{"compound": "amorphous Ga-Zn oxide (Ga:Zn = 2:1)", "system": "O atom (bonded to 2 Ga and 1 Zn at 1.80 to 2.13 Å), defect-free, quenched sample 7", "method": "DFT (r2SCAN)", "remark": "such values missed their lab check; a learned potential made the glass", "¹⁷O NMR quadrupolar coupling parameter C_Q [MHz]": 5.19, "quadrupolar asymmetry parameter ηQ": 0.47}
{"compound": "Mg1 O1", "space_group": "#225", "system": "(Ti_{Mg}–Sc_{Mg}) defect complex, charge +1, spin 1, about C2v symmetry, nucleus: O with 5 Mg at 2.10 to 2.13 Å and 1 Ti at 2.13 Å, 2.13 Å from the atom with the most spin, mean of 2 alike", "method": "hybrid DFT (HSE06)", "¹⁷O A-tensor eigenvalue of smallest magnitude [MHz]": 1.91, "¹⁷O HFC principal value Aii (second largest in magnitude) [MHz]": 2.72, "largest-magnitude principal value of the ¹⁷O hyperfine tensor [MHz]": -3.33, "core correction A1c to the ¹⁷O Fermi-contact hyperfine coupling [MHz]": 0.63}
{"compound": "monoclinic ZrO₂", "space_group": "#14", "system": "(Ti_{Zr}–Hf_{Zr}) defect complex, charge -2, spin 1, about C1 symmetry, nucleus: Zr with 7 O at 1.98 to 2.32 Å, 3.93 Å from the atom with the most spin", "method": "DD-PBE0 on HSE06 geometries", "Voronoi spin population of the atom [electrons]": 0.020}
{"compound": "gaseous RuH(SH)(CO)4", "method": "ωB97X-D3(BJ)", "dipole moment μ [D]": 2.88}
{"compound": "(CH₃)₃CNH₂ adsorbed on the Mo(110) surface with 2.3 preadsorbed Cp ligands per nm²", "system": "cell cross-section 1.75 nm^2", "method": "r2SCAN+rVV10//rev-vdW-DF2", "remark": "the same calculation in rev-vdW-DF2 missed its lab check on clean surfaces; the clean surface's cell may differ in width", "E_ads − E_ads(clean surface), positive if weaker [eV]": 0.31}
{"compound": "cation-substituted wurtzite AlN with 25 Mg and 25 Hf atoms per 100 cation sites and the dopants filling whole columns normal to the basal plane", "system": "Al₂₄Mg₁₂Hf₁₂N₄₈ supercell, cell shape and volume relaxed to zero stress", "method": "hybrid DFT (HSE06)", "remark": "this method missed its lab check", "calculated Eg (counting any defect levels) [eV]": 3.92}
{"compound": "GeO₂/Ge(110) interface", "system": "O atom (bonded to 2 Ge at 1.74 to 1.77 Å with an angle of 132°; 3.3 Å from the defect's centre; 0.6 Å into the amorphous GeO2 from the interface) at a Ge dangling bond (backed by three Ge) (charge 0; spin moment 1 μB; 0.9 Å into the Ge from the interface) in a stack", "method": "r2SCAN ΔSCF on HSE06 geometries", "remark": "atoms' shifts narrowly missed their lab check; one small model of the interface; the mean of any spin-split line", "O 1s core-level shift relative to the same atom in the defect-free structure [eV]": -0.05}
{"compound": "amorphous indium gallium zinc oxide with an atomic ratio of In:Ga:Zn = 2:1:3", "system": "In atom (with a share of the trapped electrons; neighbours O at 2.15, 2.22, 2.23 and 2.39 Å; nearest metal Zn at 2.69 Å; 3.71 Å from the defect) at an O vacancy (charge 0; the missing O was bonded to 3 In and 1 Zn; nearest metals In at 2.2 Å, In at 2.3 Å, Zn at 2.4 Å, Zn at 3.2 Å and Zn at 3.2 Å)", "method": "DFT (r2SCAN)", "remark": "a learned potential made the glass; it may ionize in a larger cell; includes a lasting rearrangement of the glass", "s-electron gain inside the atomic sphere vs. the same atom with no defect": 0.18}